PtV (P4/mmm, no. 123) (-2% uniaxial strain along [001]) was studied in r2SCAN (remark: without LO-TO splitting), where its highest-frequency Γ mode without LO–TO splitting equals 244 cm^-1. Within SevenNet-0 (machine-learned potential), Ga4BAs4Sb (R3m, no. 160) (remark: without LO-TO splitting) is found to have a highest-frequency Γ mode without LO–TO splitting of 520 cm^-1. Sn3S5Te (Cm, no. 8) (on the lattice of W3S5Te) was studied in rVV10 (remark: without LO-TO splitting), where its highest-frequency Γ mode without LO–TO splitting equals 377 cm^-1. Zn3AuPd2 (P4/mmm, no. 123) (at 5 GPa) was studied in PET-MAD-S 1.6 (machine-learned potential) (remark: without LO-TO splitting), where its highest-frequency Γ mode without LO–TO splitting equals 212 cm^-1. InCuNiHf (F-43m, no. 216) was studied in PBEsol (remark: without LO-TO splitting), where its highest-frequency Γ mode without LO–TO splitting equals 183 cm^-1. CdAg2SiSe4 (I-42m, no. 121) was studied in LDA (remark: without LO-TO splitting), where its highest-frequency Γ mode without LO–TO splitting equals 406 cm^-1. Within HSE06, Ag2TeI4 (I4/m, no. 87) (+0.8% biaxial strain in the (100) plane) (remark: without LO-TO splitting) is found to have a highest-frequency Γ mode without LO–TO splitting of 130 cm^-1. γ-TiAl (P4/mmm) (-1% uniaxial strain along [001]) was studied in HSE06 (remark: without LO-TO splitting), where its highest-frequency Γ mode without LO–TO splitting equals 305 cm^-1.